r2SCAN+rVV10 run on Si(110) with an adlayer of H, loss peak (mostly the Si-H stretch of SiH bonded to three Si) in the infrared difference spectrum (after less before, reacting groups only, field normal to the surface, 20 cm-1 line width) of the step H* + H* → H2(g) (at two bonded surface atoms (Si-H and Si-H)), 1.3 nm² supercell (remark: the product may have lower forms) finished: harmonic wavenumber = 2147 cm-1
rev-vdW-DF2 run on α-cristobalite SiO2(101) with 4.9 single silanols per nm², band of the skeletal bend at N bonded to two C and Mo (mixed with the skeletal bend at Mo bonded to three N and O; one mode per cell) at the reacting site after the step O-H* + Mo(NtBu)2(NMe2)2 → O-Mo(NtBu)2(NMe2)* + HNMe2, 1.6 nm² cell (remark: such values missed their lab check in r2SCAN+rVV10; the product may have lower forms) finished: harmonic wavenumber = 326 cm-1
r2SCAN+rVV10 run on β-Si3N4(0001) with 6.0 NH2 and 6.0 NH per nm², band of the N-N stretch of NH2 bonded to N (mixed with the skeletal bend at Mo bonded to four F and two N; one mode per cell) at the reacting site after the step N-MoF5* + N2H4 → N-MoF4(NHNH2)* + HF (earlier: MoF6 binds at N-H and loses F as HF; one surface proton had also moved), 1.5 nm² cell (remark: such values missed their lab check in r2SCAN+rVV10; the product may have lower forms) finished: harmonic wavenumber = 1207 cm-1
r2SCAN run on m-HfO2, nitrogen on the oxygen site neighboring yttrium on the hafnium site, charge +4, at a 3-fold site of O, C1 symmetry, local vibrational mode: the 2nd highest of 3, mainly a stretch of O-N (remark: its lab check passed, but had no case like this) finished: harmonic wavenumber = 1174 cm-1, harmonic wavenumber (¹⁵N in place of ¹⁴N at the defect's N) = 1150 cm-1, harmonic wavenumber (¹⁸O in place of ¹⁶O at an O 1.28 Å from the defect's N) = 1152 cm-1
r2SCAN+rVV10 run on GaN(0001), with OH on three in four of the top Ga atoms and H2O on the rest, band of the bend of OH bonded to Ga (the lower in wavenumber of 2 such; 2 modes per cell), 1.0 nm² cell (remark: the slab has an unscreened polarization field) finished: harmonic wavenumber (intensity-weighted mean) = 875 cm-1, harmonic wavenumber with D in place of H = 655 cm-1
RPBE at r2SCAN's lattice run on zinc blende Si0.5Ge0.5, boron on the germanium site neighboring hydrogen in an interstitial position, an ordered alloy, charge 0, C3v symmetry, local vibrational mode: the 2nd highest of 6, 2-fold degenerate finished: harmonic wavenumber (64-site cell, one k-point) = 660 cm-1
HSE06 at r2SCAN's lattice run on monoclinic ZrO2, hafnium on the zirconium site neighboring hydrogen in an interstitial position, charge -1, C1 symmetry, local vibrational mode: the 3rd highest of 3 finished: harmonic wavenumber = 965 cm-1